Crystal; Space group; Case; Functional; Remark; Result
zinc blende boron phosphide; -; +0.75% uniaxial strain along [111]; GFN1-xTB (tight binding); -; "strain energy 0.749 meV per atom; uniaxial tensile stress (negative in compression) 2.662 GPa"
zinc-blende AlP; F-43m; +1% biaxial strain in the (001) plane; r²SCAN; -; "strain energy 1.746 meV per atom; average in-plane normal stress (+ tensile, − compressive) 1.354 GPa"
Mo; Im-3m; +4.5% shear strain between [001] and [110]; spline MEAM (force field); -; "strain energy 9.793 meV per atom; shear stress σs 4.441 GPa"
stishovite (silica); P42/mnm, #136; -2.4% uniaxial strain along [110]; PET-OMAD-S (machine-learned potential); -; "strain energy 8.441 meV per atom; uniaxial tensile stress (negative in compression) -14.95 GPa"
rock-salt SrSe; Fm-3m; +3% biaxial strain in the (001) plane, other dimensions held; optB88-vdW; -; "strain energy 18.37 meV per atom; average in-plane normal stress (+ tensile, − compressive) 2.912 GPa"
magnesium germanium nitride (MgGeN2); P3m1, #156; +3% biaxial strain in the (0001) plane, other dimensions held; PET-OMAD-S (machine-learned potential); -; "strain energy 21.05 meV per atom; average in-plane normal stress (+ tensile, − compressive) 8.730 GPa"
Al3NP2; P3m1, #156; +0.8% biaxial strain in the (11-20) plane; GGA-PBEsol; -; "strain energy 1.246 meV per atom; average in-plane normal stress (+ tensile, − compressive) 1.561 GPa"
zinc blende aluminum arsenide; F-43m, #216; -2.4% biaxial strain in the (110) plane; GFN1-xTB (tight binding); -; "strain energy 9.171 meV per atom; average in-plane normal stress (+ tensile, − compressive) -2.792 GPa"
A7 antimony; -; +1% biaxial strain in the (0001) plane; GGA-PBE; -; "strain energy 1.857 meV per atom; average in-plane normal stress (+ tensile, − compressive) 0.907 GPa"
TiCd; P4/nmm, #129; +3% biaxial strain in the (001) plane; r²SCAN; doubtful; strain energy 14.91 meV per atom
GaAlBAs3; P3m1, #156; +1% biaxial strain in the (11-20) plane; PET-OMat-S (machine-learned potential); -; "strain energy 2.080 meV per atom; average in-plane normal stress (+ tensile, − compressive) 1.628 GPa"
rock salt hafnium carbide; Fm-3m, #225; +3% uniaxial strain along [001], other dimensions held; PET-OMAD-S (machine-learned potential); -; "strain energy 15.85 meV per atom; uniaxial tensile stress (negative in compression) 13.29 GPa"
carbon (C); R-3m, #166; -1% biaxial strain in the (0001) plane; LDA; -; "strain energy 7.152 meV per atom; average in-plane normal stress (+ tensile, − compressive) -13.25 GPa"
antifluorite Na2Se; Fm-3m; +3% biaxial strain in the (001) plane; r2SCAN+D3(BJ); -; "strain energy 7.148 meV per atom; average in-plane normal stress (+ tensile, − compressive) 1.573 GPa"
wurtzite gallium nitride; -; -1% uniaxial strain along [0001]; AM05; -; "strain energy 1.179 meV per atom; uniaxial tensile stress (negative in compression) -3.279 GPa"
rock-salt MgS; Fm-3m; +1% biaxial strain in the (001) plane; PBE+D3(BJ); -; "strain energy 2.054 meV per atom; average in-plane normal stress (+ tensile, − compressive) 1.760 GPa"
rock salt titanium carbide; -; +2.25% shear strain between [110] and [001]; MEAM (force field); -; "strain energy 2.200 meV per atom; shear stress σs 2.894 GPa"
wurtzite zinc sulfide; P63mc, #186; +2.4% uniaxial strain along [0001], other dimensions held; GGA-PBEsol; -; "strain energy 4.077 meV per atom; uniaxial tensile stress (negative in compression) 3.458 GPa"
berndtite (tin disulfide); P-3m1, #164; +1.6% biaxial strain in the (0001) plane, other dimensions held; PBE+D3; -; "strain energy 5.299 meV per atom; average in-plane normal stress (+ tensile, − compressive) 2.192 GPa"
indium (In); I4/mmm, #139; -1.2% uniaxial strain along [100]; r²SCAN; doubtful: the k-mesh, or the interpolation on it, may be too coarse; "strain energy -0.455 meV per atom; uniaxial tensile stress (negative in compression) -0.180 GPa"
zinc blende ZnO; -; +1.5% biaxial strain in the (001) plane, other dimensions held; Tersoff (force field); -; "strain energy 5.025 meV per atom; average in-plane normal stress (+ tensile, − compressive) 4.393 GPa"
wurtzite AlN; P63mc; +2.4% biaxial strain in the (0001) plane; PET-OMAD-S (machine-learned potential); -; "strain energy 15.54 meV per atom; average in-plane normal stress (+ tensile, − compressive) 9.476 GPa"
GeSi3; P-4m2, #115; +1.2% biaxial strain in the (110) plane; r²SCAN; -; "strain energy 3.129 meV per atom; average in-plane normal stress (+ tensile, − compressive) 2.046 GPa"
rock-salt NaF; Fm-3m; +1% biaxial strain in the (001) plane; GGA-PBEsol; -; "strain energy 0.795 meV per atom; average in-plane normal stress (+ tensile, − compressive) 1.067 GPa"
D022 titanium trialuminide; -; +2% uniaxial strain along [110], other dimensions held; EAM (force field); doubtful: it relaxed to a cell whose proportions differ from the given one's by over 8%; "strain energy 3.852 meV per atom; uniaxial tensile stress (negative in compression) 3.505 GPa"
Cd2STe; P-4m2, #115; +1.5% biaxial strain in the (001) plane, other dimensions held; Stillinger-Weber (force field); -; "strain energy 4.315 meV per atom; average in-plane normal stress (+ tensile, − compressive) 1.555 GPa"
hexagonal zinc telluride; P63mc, #186; -3.6% biaxial strain in the (0001) plane; PET-MAD-S 1.6 (machine-learned potential); -; "strain energy 25.30 meV per atom; average in-plane normal stress (+ tensile, − compressive) -4.159 GPa"
AuCu3-type YIn3; -; +0.5% biaxial strain in the (001) plane; PET-OMat-S (machine-learned potential); -; "strain energy 0.242 meV per atom; average in-plane normal stress (+ tensile, − compressive) 0.291 GPa"
zinc blende gallium antimonide; -; +3% uniaxial strain along [001], other dimensions held; r2SCAN+rVV10; -; "strain energy 6.552 meV per atom; uniaxial tensile stress (negative in compression) 2.536 GPa"
zinc blende silicon carbide; -; -0.5% biaxial strain in the (001) plane; PET-MAD-S 1.6 (machine-learned potential); -; "strain energy 0.636 meV per atom; average in-plane normal stress (+ tensile, − compressive) -1.986 GPa"
NaNCO; R3m, #160; +1% biaxial strain in the (11-20) plane; vdW-DF; -; "strain energy 0.684 meV per atom; average in-plane normal stress (+ tensile, − compressive) 0.720 GPa"
antifluorite lithium oxide; -; +2% biaxial strain in the (001) plane, other dimensions held; PET-OMAD-S (machine-learned potential); -; "strain energy 4.264 meV per atom; average in-plane normal stress (+ tensile, − compressive) 4.135 GPa"